DFT results

compound & symmetry & system & functional & remark & result \\
\hline
NbSe2Br2 & P-1 & sheet, 1 layer & DFT (PBEsol) & doubtful & hole mass (harmonic mean over directions) 2.952 m_e \\
Bi$_2$Te$_2$S & - & freestanding sheet & PBE+D3(BJ) & doubtful & hole mass (harmonic mean over directions) 0.354 m_e \\
Al2InGa3As4N2 & Cm & - & DFT (PBE) & - & hole mass (harmonic mean over directions) 0.495 m_e \\
ordered Sn$_{0.25}$Ge$_{0.75}$Te$_{0.125}$S$_{0.125}$Se$_{0.75}$ & Cm, #8 & - & DFT (PBE) & - & hole mass (harmonic mean over directions) 0.428 m_e \\
Sc$_2$AlN$_3$ & Cmc2$_1$ & - & DFT (PBEsol) & - & hole mass (harmonic mean over directions) 0.409 m_e; shear modulus (Hill average) 70.98 GPa; Young's modulus (Hill average) 186.9 GPa \\
B$_6$N$_3$As$_2$P & P31m & - & GFN1-xTB (tight binding) & - & hole mass (harmonic mean over directions) 0.314 m_e; shear modulus (Hill average) 139.9 GPa; Young's modulus (Hill average) 346.0 GPa; highest zone-centre vibration of the computed cell 937.7 cm⁻¹; Poisson's ratio (Hill average) 0.236; Vickers hardness (empirical estimate) 21.13 GPa \\
SnGe$_2$SiO$_8$ & Pm & - & DFT-LDA & - & hole mass (harmonic mean over directions) 1.349 m_e \\
BaSrAu4O8 & I-4 & - & DFT-LDA & doubtful & hole mass (harmonic mean over directions) 2.680 m_e \\
ordered GeS$_{0.5}$Se$_{0.5}$ & Pmc2$_1$ & freestanding sheet, thickness of 3 layers & rVV10 & - & hole mass (harmonic mean over directions) 0.580 m_e \\
Li$_3$LaCSe & P3m1 & - & DFT (PBEsol) & - & hole mass (harmonic mean over directions) 1.087 m_e \\
MgCdHgO$_3$ & Cm & - & r2SCAN meta-GGA & doubtful: the gap is so narrow that the bands may be inverted & hole mass (harmonic mean over directions) 0.317 m_e \\
TaNb$_5$O$_{15}$ & P1 & - & r2SCAN meta-GGA & - & hole mass (harmonic mean over directions) 2.013 m_e; energy of mixing from Ta2O5 and Nb2O5 in the Cm structure -2.272 meV/atom \\